C3 Si2 Ti1 (space group P3m1), -0.5% biaxial strain in the (10-10) plane by RS-DDH -> computed minimum direct energy gap 1.827 eV
Au2 Br6 La1 Rb1 (space group R3) by r²SCAN -> atomic volume 33.0 Å³ per atom
Al2 B1 Rh6 (space group Fm-3m) by GGA-PBEsol -> formation energy from the elements -0.53 eV per atom
L12 MnPt₃, +1.6% biaxial strain in the (110) plane by GGA-PBEsol -> computed E_gap 0.00 eV